## ZrPt4Zn3 in Pmma
r2SCAN results
electric field gradient Vzz at Zr: -3.85 ×10²¹ V/m²
zirconium electric field gradient (EFG) asymmetry parameter: 0.02
unsigned quadrupole coupling constant (QCC) of Zr: 16.4 MHz
highest pure quadrupole resonance frequency of zirconium: 4.91 MHz

## Ag2Mg(CO3)2 in C2/m
r2SCAN results
electric field gradient Vzz at Ag: 5.86 ×10²¹ V/m²
silver electric field gradient (EFG) asymmetry parameter: 0.04
electric field gradient Vzz at Mg: 0.41 ×10²¹ V/m²
magnesium electric field gradient (EFG) asymmetry parameter: 0.05
unsigned quadrupole coupling constant (QCC) of Mg: 1.98 MHz
highest pure quadrupole resonance frequency of magnesium: 0.595 MHz

## NaP2S6Tb in No. 2
r2SCAN results
electric field gradient Vzz at Na: 0.72 ×10²¹ V/m²
sodium electric field gradient (EFG) asymmetry parameter: 0.81
unsigned quadrupole coupling constant (QCC) of Na: 1.81 MHz
highest pure quadrupole resonance frequency of sodium: 0.999 MHz

## HfNaRbS3 in No. 15
r2SCAN+rVV10 results
electric field gradient Vzz at Rb: 3.12 ×10²¹ V/m²
rubidium electric field gradient (EFG) asymmetry parameter: 0.68
unsigned quadrupole coupling constant (QCC) of Rb: 10.1 MHz
highest pure quadrupole resonance frequency of rubidium: 5.41 MHz
electric field gradient Vzz at Na: -0.32 ×10²¹ V/m²
sodium electric field gradient (EFG) asymmetry parameter: 0.65

## cupric selenite in No. 12
r2SCAN+U+rVV10 results
electric field gradient Vzz at Cu: -8.78 ×10²¹ V/m²
copper electric field gradient (EFG) asymmetry parameter: 0.11
unsigned quadrupole coupling constant (QCC) of Cu: 46.7 MHz
highest pure quadrupole resonance frequency of copper: 23.4 MHz
electric field gradient Vzz at Se: -37.5 ×10²¹ V/m²
selenium electric field gradient (EFG) asymmetry parameter: 0.14

## Bi5La2Sn in No. 65
r2SCAN+rVV10 results
electric field gradient Vzz at La: 0.93 ×10²¹ V/m²
lanthanum electric field gradient (EFG) asymmetry parameter: 0.33
unsigned quadrupole coupling constant (QCC) of La: 4.65 MHz
highest pure quadrupole resonance frequency of lanthanum: 0.986 MHz
electric field gradient Vzz at Sn: 18.7 ×10²¹ V/m²
tin electric field gradient (EFG) asymmetry parameter: 0.01

## B2CeCs2O6 in No. 166
r2SCAN results
electric field gradient Vzz at Cs: 7.03 ×10²¹ V/m²
cesium electric field gradient (EFG) asymmetry parameter: 0.00
unsigned quadrupole coupling constant (QCC) of Cs: 0.583 MHz
highest pure quadrupole resonance frequency of cesium: 0.125 MHz
electric field gradient Vzz at Ce: 9.03 ×10²¹ V/m²
cerium electric field gradient (EFG) asymmetry parameter: 0.00

## TaC2H6SeCl5 in Cmc21
r2SCAN+rVV10 results
electric field gradient Vzz at Ta: 16.3 ×10²¹ V/m²
tantalum electric field gradient (EFG) asymmetry parameter: 0.09
unsigned quadrupole coupling constant (QCC) of Ta: 1252 MHz
highest pure quadrupole resonance frequency of tantalum: 268 MHz
electric field gradient Vzz at C: 3.37 ×10²¹ V/m²
carbon electric field gradient (EFG) asymmetry parameter: 0.03

## mercury(II) telluride in No. 154
r2SCAN+rVV10 results
electric field gradient Vzz at Te: -31.1 ×10²¹ V/m²
tellurium electric field gradient (EFG) asymmetry parameter: 0.73

## CuSbTeO6 in P-31c
r2SCAN+U results
electric field gradient Vzz at Cu: -1.12 ×10²¹ V/m²
copper electric field gradient (EFG) asymmetry parameter: 0.00
unsigned quadrupole coupling constant (QCC) of Cu: 5.98 MHz
highest pure quadrupole resonance frequency of copper: 2.99 MHz
electric field gradient Vzz at Sb: 6.95 ×10²¹ V/m²
antimony electric field gradient (EFG) asymmetry parameter: 0.00

## Ag3Sc3Zr2 in No. 71
r2SCAN results
electric field gradient Vzz at Zr: 8.61 ×10²¹ V/m²
zirconium electric field gradient (EFG) asymmetry parameter: 0.20
unsigned quadrupole coupling constant (QCC) of Zr: 36.6 MHz
highest pure quadrupole resonance frequency of zirconium: 10.9 MHz

## Au2CuGa2 in No. 36
r2SCAN results
electric field gradient Vzz at Cu: -1.56 ×10²¹ V/m²
copper electric field gradient (EFG) asymmetry parameter: 0.46
unsigned quadrupole coupling constant (QCC) of Cu: 8.27 MHz
highest pure quadrupole resonance frequency of copper: 4.28 MHz